Computed values

low-density amorphous InGaZnO4 (5.24 g/cm³), O atom (bonded to 1 In, 1 Ga and 2 Zn; 2.96 Å from the defect) at interstitial H (charge -1; as a hydroxyl; nearest metals Zn at 2.5 Å, In at 2.7 Å, Zn at 2.7 Å, Ga at 3.0 Å and Zn at 3.2 Å) | HSE06 on r²SCAN geometries (remark: such values missed their lab check; a learned potential made the glass; metals trap two of the electrons, and in HSE06 such forms are almost never as stable as charge +1; includes a lasting rearrangement of the glass) | quadrupole coupling C_Q of ¹⁷O: -2.99 MHz
reaction Ni(Me-amd)* + O* → Ni(CH3NC(CH3)NCH2)* + OH* on Ni(111), Me-amd: N,N'-dimethylacetamidinate | harmonic transition-state theory on optB88-vdW//rev-vdW-DF2 (remark: the same calculation in rev-vdW-DF2 missed its lab check on barriers) | log10 of the forward rate constant in s⁻¹ (200 °C, per site at unit coverages): 0.9 | log10 of the forward rate constant in s⁻¹ (300 °C, per site at unit coverages): 3.0 | log10 of the forward rate constant in s⁻¹ (400 °C, per site at unit coverages): 4.5 | log10 of the backward rate constant in s⁻¹ (300 °C, per site at unit coverages): 2.9
reaction Rh(cod)(Cp)* → Rh(cyclo[CCHCHCHCH])(cod)* + H* on Rh(111) precovered with 5.1 O per nm², 1.57 nm² cell, cod: 1,5-cyclooctadiene | rev-vdW-DF2 (remark: this method missed its lab check on clean surfaces' barriers; the barrier may be too high, as the path starts above the reactants' lowest state; any barrier to entering the layer is left out) | energy of the transition state relative to the gas-phase reactant: -0.90 eV
non-crystalline Ta2O5 with 4.7 surface OH groups per square nanometer, reaction O-H* + Mo(NtBu)2(NMe2)2 → O-Mo(NtBu)(NHtBu)(NMe2)2* (Mo(NtBu)2(NMe2)2 = bis(tert-butylimido)bis(dimethylamido)molybdenum), 1.27 nm² cell | r²SCAN+rVV10 (remark: not checked against measurements; one patch of a glass that a learned potential made; the slab has a lower form) | reaction energy (from the separated reactants to the adsorbed products): -1.98 eV
free pair of neutral magnesium and barium atoms, lowest electronic state found, head-on collision, by centre-of-mass energy | scalar-relativistic MP2 (remark: not checked against measurements) | distance of closest approach (at 1 eV): 2.946 Å | distance of closest approach (at 3 eV): 2.408 Å | distance of closest approach (at 10 eV): 1.830 Å | distance of closest approach (at 30 eV): 1.455 Å | distance of closest approach (at 100 eV): 1.070 Å | distance of closest approach (at 300 eV): 0.788 Å
gas-phase dissociative electron attachment e⁻ + SiF2(NEtMe) → SiF(NEtMe)⁻ + F | PBE0-D3(BJ)//ωB97X-D3(BJ) (remark: not checked against measurements) | thermochemical threshold energy at 0 K: 4.63 eV
bare (111)-oriented platinum surface, C atom (in C5H5Ru; bonded to H, 2 C and Ru; one of 5 alike) of the adsorbed product of the step RuCp2 → Ru(C5H5)* + C5H5*, coverage 0.94 per nm² | r²SCAN ΔSCF on r²SCAN+rVV10 geometries (remark: not checked against measurements; the program warned about the relaxation's electronic state; the product may have lower forms) | core-level C 1s binding-energy shift (relative to C bonded to H, 2 C and Ru in gaseous RuCp2, after adding the adsorbate-free surface's work function): 0.11 eV | initial-state part of the C 1s shift (relative to C bonded to H, 2 C and Ru in gaseous RuCp2, after adding the adsorbate-free surface's work function): 2.31 eV | final-state (screening) part of the C 1s shift (relative to C bonded to H, 2 C and Ru in gaseous RuCp2, after adding the adsorbate-free surface's work function): -2.20 eV
NiSi (Pnma, #62), N interstitial, most stable site, N next to 2 Si and 3 Ni, N taken from N2 gas | PBEsol on rescaled r²SCAN geometries (remark: not checked against measurements) | solution energy (without zero-point energy): 1.74 eV | solution energy (with zero-point energy from r2SCAN): 1.78 eV
aqueous reaction of the OH⁻ ion with Hf(OH)3-NH2 (a model cluster for the oxidised surface of hafnium nitride) that breaks the Hf–N bond, 3 further explicit waters, etchant at 1 mol/L, hydrolysis | r²SCAN-D4/SMD//B3LYP-D4 (remark: this method missed its lab check; the change with temperature is unreliable; the metal has fewer neighbors than in many solids, so may react far more easily than its film; the metal may hold too few waters; ωB97M-V's barriers on metals are below measured ones) | log10 of the Eyring rate per bond in s⁻¹ (80 °C, 1 mol/L of etchant): 6.3
clean (100)-oriented TiN surface, surface Ti atom (bonded to 5 N, and to F of the adsorbate; 0.1 Å below the adsorbate-free surface's top heavy atom; one of 2 alike) beside intact adsorbed hexafluorobutadiene, coverage 0.86 per nm² | RPBE ΔSCF on r²SCAN+rVV10 geometries (remark: its lab check passed, but had no case like this; partly dissociated, with a bond stretched by over 18%; at best metastable, as a reacted form is lower) | core-level Ti 2p3/2 binding-energy shift (relative to the substrate's own line): 0.26 eV
wurtzite-structure Al0.83Sc0.17N with 2.08% of its cation sites occupied by Gd, stress-free, one quasi-random Al39Sc8GdN48 cell | DFT (LDA) (remark: the same calculation in r2SCAN+rVV10 missed its lab check) | electromechanical coupling kt²: 14.3 %
amorphous MgAl2O4, reaction Mg-O + H2O → Mg-OH + H-O of one molecule with one Mg-O bond, at one 2.2 Å bond picked as typical, with the attacked Mg bonded to 5 O, and the leaving O to 2 Al and 2 Mg at angles of 90°, 95° and 106° to the bond, with the molecule beside it, before it reacts | r²SCAN+rVV10 (remark: a learned potential made the glass; other bonds change too) | distance from the attacked Mg to the leaving O: 3.25 Å | distance from the attacked Mg to the molecule's O: 2.24 Å | distance from the molecule's O to the transferred H: 1.03 Å | distance from the leaving O to the transferred H: 2.75 Å